{"compound": "InGaZnO4 in a low-density amorphous state at 4.75 g/cm³", "system": "Zn atom (bonded to 4 O at 1.91 to 2.05 Å), quenched, defect-free, sample ID 2", "method": "r2SCAN", "remark": "such values missed their lab check; a learned potential made the glass", "electric quadrupole interaction constant C_Q(⁶⁷Zn) [MHz]": -18.4, "quadrupolar asymmetry": 0.15}